Within transition-state theory on ωB97M-V//r2SCAN+rVV10, the reaction SiMe2(NMe2)2 → SiMe2(NMe2)* + NMe2* (SiMe2(NMe2)2 = bis(dimethylamino)dimethylsilane) on a-TiO2 slab with 4.1 surface OH per nm² (1.46 nm² cell, gas at 10 Pa) (remark: r2SCAN+rVV10 missed its lab check on sticking probabilities; a lower path may exist; one patch of a glass that a learned potential made; the product can fall back, so it assumes a further step that takes 1 s; with estimated vibrations) is found to have a base-10 logarithm of the per-site net rate in s⁻¹ at 150 °C, assuming no competing reactions of -3.5, a base-10 logarithm of the per-site net rate in s⁻¹ at 250 °C, assuming no competing reactions of -6.1, a base-10 logarithm of the per-site net rate in s⁻¹ at 350 °C, assuming no competing reactions of -8.0 and a base-10 logarithm of the per-site net rate in s⁻¹ at 450 °C, assuming no competing reactions of -9.5.

The reaction [C5HF6O2]* + MoO2Cl2 → Cl* + [C5HF6O2]MoO2Cl at a full inhibitor layer of hexafluoroacetylacetone (enol) (bound by Hhfac + NH2* → C5HO2F6* + NH3; 1.7 per nm²) on a-Si3N4 slab terminated by NH2 (4.3 nm⁻²) and NH (4.3 nm⁻²) (1.16 nm² cell, gas at 10 Pa) was studied in transition-state theory on r2SCAN+rVV10 (remark: not checked against measurements; its edge-sharing tetrahedra may be unusually reactive; one patch of a glass that a learned potential made; the slab has a lower form; with estimated vibrations), where its base-10 logarithm of the per-site net rate in s⁻¹ at 250 °C, assuming no competing reactions equals -14.2, its base-10 logarithm of the per-site net rate in s⁻¹ at 400 °C, assuming no competing reactions equals -11.3 and its base-10 logarithm of the per-site net rate in s⁻¹ at 550 °C, assuming no competing reactions equals -9.5.

The reaction MoCl5 → MoCl4* + Cl* at a full inhibitor layer of N,N-dimethylaniline (bound by PhNMe2 → C8H10N* + ½ H2; 2.0 per nm²), less one molecule per cell, on clean Mo(110) surface (1.54 nm² cell, gas at 10 Pa) was studied in transition-state theory on optB88-vdW//r2SCAN+rVV10 (remark: not checked against measurements; an upper limit; other bonds change too; with estimated vibrations), where its base-10 logarithm of the per-site net rate in s⁻¹ at 250 °C, assuming no competing reactions equals 4.1, its base-10 logarithm of the per-site net rate in s⁻¹ at 400 °C, assuming no competing reactions equals 4.1 and its base-10 logarithm of the per-site net rate in s⁻¹ at 550 °C, assuming no competing reactions equals 4.0.

Within transition-state theory on r2SCAN+rVV10, the reaction O-H* + APTES → O-Si(OEt)2(C3H8N)* + EtOH (APTES = (3-aminopropyl)triethoxysilane) on a-Al2O3 slab with 7.2 surface OH per nm² (1.11 nm² cell, gas at 10 Pa) (remark: this method missed its lab check on sticking probabilities; crowded by its periodic images; one patch of a glass that a learned potential made; the slab has a lower form) is found to have a base-10 logarithm of the per-site net rate in s⁻¹ at 150 °C, assuming no competing reactions of -1.8, a base-10 logarithm of the per-site net rate in s⁻¹ at 250 °C, assuming no competing reactions of 0.8, a base-10 logarithm of the per-site net rate in s⁻¹ at 350 °C, assuming no competing reactions of 2.5 and a base-10 logarithm of the per-site net rate in s⁻¹ at 450 °C, assuming no competing reactions of 1.9.

Within transition-state theory on HSE06-D3(BJ)//r2SCAN+rVV10, the reaction O-H* + butanal → O-(butanal·H)* on native oxide of molybdenum, modeled as amorphous MoO3 with 4.1 OH per nm² (1.46 nm² cell, gas at 10 Pa) (remark: r2SCAN+rVV10 missed its lab check on sticking probabilities; an upper limit; from a constrained structure, not a true saddle; one patch of a glass that a learned potential made; the product can fall back, so it assumes a further step that takes 1 s; with estimated vibrations) is found to have a base-10 logarithm of the per-site net rate in s⁻¹ at 150 °C, assuming no competing reactions of -2.2, a base-10 logarithm of the per-site net rate in s⁻¹ at 250 °C, assuming no competing reactions of -4.6, a base-10 logarithm of the per-site net rate in s⁻¹ at 350 °C, assuming no competing reactions of -6.2 and a base-10 logarithm of the per-site net rate in s⁻¹ at 450 °C, assuming no competing reactions of -7.3.

Within transition-state theory on r2SCAN+rVV10, the reaction O-H* + HfCpCl3 → O-HfCl3* + CpH (HfCpCl3 = trichloro(cyclopentadienyl)hafnium) on methylated amorphous SiO2 (a model of SiOCH), with 2.8 Si-CH3 and 1.4 OH per nm² (1.45 nm² cell, gas at 10 Pa) (remark: this method missed its lab check on sticking probabilities; one patch of a glass that a learned potential made; the slab may have a lower form; with estimated vibrations) is found to have a base-10 logarithm of the per-site net rate in s⁻¹ at 150 °C, assuming no competing reactions of -6.3, a base-10 logarithm of the per-site net rate in s⁻¹ at 250 °C, assuming no competing reactions of -5.5, a base-10 logarithm of the per-site net rate in s⁻¹ at 350 °C, assuming no competing reactions of -4.9 and a base-10 logarithm of the per-site net rate in s⁻¹ at 450 °C, assuming no competing reactions of -4.5.

The reaction Ru(acac)2(CO)2 → Ru(acac)2(CO)* + CO (Ru(acac)2(CO)2 = bis(acetylacetonato)dicarbonylruthenium) on AlN(0001) with 0.75 ML NH2 + 0.25 ML NH3 on the surface Al atoms (1.00 nm² cell, gas at 10 Pa) was studied in transition-state theory on ωB97M-V//r2SCAN+rVV10 (remark: r2SCAN+rVV10 missed its lab check on sticking probabilities; crowded by its periodic images; the polar slab has an unscreened field; with estimated vibrations), where its base-10 logarithm of the per-site net rate in s⁻¹ at 150 °C, assuming no competing reactions equals -15.6, its base-10 logarithm of the per-site net rate in s⁻¹ at 250 °C, assuming no competing reactions equals -13.4, its base-10 logarithm of the per-site net rate in s⁻¹ at 350 °C, assuming no competing reactions equals -11.9 and its base-10 logarithm of the per-site net rate in s⁻¹ at 450 °C, assuming no competing reactions equals -10.8.

The reaction HfCl4 → HfCl3* + Cl* at a full inhibitor layer of aniline (bound by aniline + OH* → C6H6N* + H2O; 3.8 per nm²) on disordered RuO2 layer on Ru(0001), with 3.8 OH per nm² (a model of ruthenium's native oxide) (1.57 nm² cell, gas at 10 Pa) was studied in transition-state theory on optB88-vdW//r2SCAN+rVV10 (remark: not checked against measurements; from a constrained structure, not a true saddle; its electronic state is in doubt; one patch of a glass that a learned potential made; other bonds change too; the product can fall back, so it assumes a further step that takes 1 s; the top may be a constrained point on the way into the layer; with estimated vibrations), where its base-10 logarithm of the per-site net rate in s⁻¹ at 150 °C, assuming no competing reactions equals -12.1, its base-10 logarithm of the per-site net rate in s⁻¹ at 250 °C, assuming no competing reactions equals -10.1 and its base-10 logarithm of the per-site net rate in s⁻¹ at 350 °C, assuming no competing reactions equals -10.1.

The reaction HfCp(NMe2)3 → Hf(C5H5)(NMe2)2* + NMe2* (HfCp(NMe2)3 = (cyclopentadienyl)tris(dimethylamido)hafnium) at a full inhibitor layer of 1-hexyne (bound by BuCCH → C6H9* + ½ H2; 5.4 per nm²), less one molecule per cell, on bare W(110) (1.48 nm² cell, gas at 10 Pa) was studied in transition-state theory on r2SCAN+rVV10 (remark: not checked against measurements; from a constrained structure, not a true saddle; the final products' energy is unknown; with estimated vibrations), where its base-10 logarithm of the per-site net rate in s⁻¹ at 150 °C, assuming no competing reactions equals -70.0, its base-10 logarithm of the per-site net rate in s⁻¹ at 250 °C, assuming no competing reactions equals -58.0 and its base-10 logarithm of the per-site net rate in s⁻¹ at 350 °C, assuming no competing reactions equals -49.8.

The reaction Ru(tmm)(CO)3 → C7H5O3Ru* + H* (by C-H scission; Ru(tmm)(CO)3 = tricarbonyl(trimethylenemethane)ruthenium) at a full inhibitor layer of N,N-dimethylaniline (bound by PhNMe2 → C8H10N* + ½ H2; 1.9 per nm²) on clean Ru(0001) surface (1.57 nm² cell, gas at 10 Pa) was studied in transition-state theory on rev-vdW-DF2//r2SCAN+rVV10 (remark: not checked against measurements; assumes that the H is carried off; the inhibitors move aside, over an unknown barrier; with estimated vibrations), where its base-10 logarithm of the per-site net rate in s⁻¹ at 150 °C, assuming no competing reactions equals -15.8, its base-10 logarithm of the per-site net rate in s⁻¹ at 250 °C, assuming no competing reactions equals -13.0 and its base-10 logarithm of the per-site net rate in s⁻¹ at 350 °C, assuming no competing reactions equals -11.1.

The reaction [C2H3O2]* + HfCp(NMe2)3 → NMe2* + [C2H3O2]Hf(C5H5)(NMe2)2* (HfCp(NMe2)3 = (cyclopentadienyl)tris(dimethylamido)hafnium) at a full inhibitor layer of acetic acid (bound by AcOH → C2H3O2* + ½ H2; 6.7 per nm²), less one molecule per cell, on bare Cu(111) (1.48 nm² cell, gas at 10 Pa) was studied in transition-state theory on rev-vdW-DF2//r2SCAN+rVV10 (remark: not checked against measurements; an unconfirmed saddle; other bonds change too; the product can fall back, so it assumes a further step that takes 1 s; with estimated vibrations), where its base-10 logarithm of the per-site net rate in s⁻¹ at 150 °C, assuming no competing reactions equals -17.6, its base-10 logarithm of the per-site net rate in s⁻¹ at 250 °C, assuming no competing reactions equals -14.8 and its base-10 logarithm of the per-site net rate in s⁻¹ at 350 °C, assuming no competing reactions equals -14.0.

Within transition-state theory on r2SCAN+rVV10, the reaction [C5H7O2]* + Hf(OtBu)4 → OtBu* + [C5H7O2]Hf(OtBu)3* (Hf(OtBu)4 = tetrakis(tert-butoxo)hafnium) at a full inhibitor layer of acetylacetone (enol) (bound by Hacac + OH* → C5H7O2* + H2O; 3.3 per nm²), less one molecule per cell, on a-HfO2 slab with 6.7 surface OH per nm² (1.19 nm² cell, gas at 10 Pa) (remark: not checked against measurements; an unconfirmed saddle; crowded by its periodic images; one patch of a glass that a learned potential made; the product can fall back, so it assumes a further step that takes 1 s; with estimated vibrations) is found to have a base-10 logarithm of the per-site net rate in s⁻¹ at 150 °C, assuming no competing reactions of -22.5, a base-10 logarithm of the per-site net rate in s⁻¹ at 250 °C, assuming no competing reactions of -22.3 and a base-10 logarithm of the per-site net rate in s⁻¹ at 350 °C, assuming no competing reactions of -22.2.

The reaction [C2H3O2]* + MoO2Cl2 → Cl* + [C2H3O2]MoO2Cl* at a full inhibitor layer of acetic acid (bound by AcOH + OH* → C2H3O2* + H2O; 5.7 per nm²) on native cobalt oxide, modelled as wurtzite CoO(0001) with 5.7 bridging OH/nm² (1.40 nm² cell, gas at 10 Pa) was studied in transition-state theory on r2SCAN+rVV10 (remark: not checked against measurements; from a constrained structure, not a true saddle; in the adsorbed product the ligand only bridges to the surface; its electronic state is in doubt; the product can fall back, so it assumes a further step that takes 1 s; with estimated vibrations), where its base-10 logarithm of the per-site net rate in s⁻¹ at 250 °C, assuming no competing reactions equals -4.5, its base-10 logarithm of the per-site net rate in s⁻¹ at 400 °C, assuming no competing reactions equals -6.4 and its base-10 logarithm of the per-site net rate in s⁻¹ at 550 °C, assuming no competing reactions equals -7.6.

The reaction RuO4 → RuO3* + O* at a full inhibitor layer of trimethoxy(propyl)silane (bound by Si(nPr)(OMe)3 → SiC5H13O2* + CH3O*; 1.7 per nm²) on bare TiN(100) surface (1.78 nm² cell, gas at 10 Pa) was studied in transition-state theory on r2SCAN+rVV10 (remark: not checked against measurements; an unconfirmed saddle; other bonds change too; with estimated vibrations), where its base-10 logarithm of the per-site net rate in s⁻¹ at 150 °C, assuming no competing reactions equals 4.3, its base-10 logarithm of the per-site net rate in s⁻¹ at 250 °C, assuming no competing reactions equals 4.3 and its base-10 logarithm of the per-site net rate in s⁻¹ at 350 °C, assuming no competing reactions equals 4.2.

Within transition-state theory on ωB97M-V//r2SCAN+rVV10, the reaction Ge-H* + aniline → Ge-NHPh* + H2 on hydrogen-passivated Si0.5Ge0.5(100)-(2×1) surface with a single H on every dimer atom (1.22 nm² cell, gas at 10 Pa) (remark: r2SCAN+rVV10 missed its lab check on sticking probabilities; from a constrained structure, not a true saddle; one random arrangement of the alloy; with estimated vibrations) is found to have a base-10 logarithm of the per-site net rate in s⁻¹ at 150 °C, assuming no competing reactions of -23.0, a base-10 logarithm of the per-site net rate in s⁻¹ at 250 °C, assuming no competing reactions of -18.7, a base-10 logarithm of the per-site net rate in s⁻¹ at 350 °C, assuming no competing reactions of -15.8 and a base-10 logarithm of the per-site net rate in s⁻¹ at 450 °C, assuming no competing reactions of -13.7.

Within transition-state theory on optB88-vdW//r2SCAN+rVV10, the reaction Ru(tmm)(CO)3 → Ru(tmm)(CO)2* + CO* (Ru(tmm)(CO)3 = tricarbonyl(trimethylenemethane)ruthenium) at a full inhibitor layer of bis(dimethylamino)dimethylsilane (bound by SiMe2(NMe2)2 → SiC6H17N2* + ½ H2; 1.2 per nm²), less one molecule per cell, on clean Pt(111) surface (1.67 nm² cell, gas at 10 Pa) (remark: not checked against measurements; the product can fall back, so it assumes a further step that takes 1 s; with estimated vibrations) is found to have a base-10 logarithm of the per-site net rate in s⁻¹ at 150 °C, assuming no competing reactions of 2.5, a base-10 logarithm of the per-site net rate in s⁻¹ at 250 °C, assuming no competing reactions of 2.3 and a base-10 logarithm of the per-site net rate in s⁻¹ at 350 °C, assuming no competing reactions of 2.2.

Within transition-state theory on rev-vdW-DF2//r2SCAN+rVV10, the reaction [C2H5O]* + HfCl4 → Cl* + [C2H5O]HfCl3 at a full inhibitor layer of ethanol (bound by EtOH → C2H5O* + ½ H2; 5.4 per nm²) on clean Co(0001) surface (1.47 nm² cell, gas at 10 Pa) (remark: not checked against measurements; a lower path may exist; from a constrained structure, not a true saddle; the top may be a constrained point on the way into the layer; with estimated vibrations) is found to have a base-10 logarithm of the per-site net rate in s⁻¹ at 150 °C, assuming no competing reactions of -8.2, a base-10 logarithm of the per-site net rate in s⁻¹ at 250 °C, assuming no competing reactions of -6.5 and a base-10 logarithm of the per-site net rate in s⁻¹ at 350 °C, assuming no competing reactions of -5.3.

The reaction O-H* + MoCl5 → O-MoCl4* + HCl at a full inhibitor layer of butylphosphonic acid (bound by BuPO3H2 + OH* → PC4H10O3* + H2O; 5.6 per nm²), less one molecule per cell, on Cu2O(100) with a bridging OH density of 5.6 nm⁻², as a model of the native oxide on Cu (1.43 nm² cell, gas at 10 Pa) was studied in transition-state theory on optB88-vdW//r2SCAN+rVV10 (remark: not checked against measurements; a higher saddle may lie on the way; a surface atom is drawn up, over an unknown barrier; an unconfirmed saddle; its electronic state is in doubt; the adsorbed precursor is ionized, so this holds only at about one per cell; the reference layer relaxed to a lower form; with estimated vibrations), where its base-10 logarithm of the per-site net rate in s⁻¹ at 250 °C, assuming no competing reactions equals -4.9, its base-10 logarithm of the per-site net rate in s⁻¹ at 400 °C, assuming no competing reactions equals -3.2 and its base-10 logarithm of the per-site net rate in s⁻¹ at 550 °C, assuming no competing reactions equals -2.1.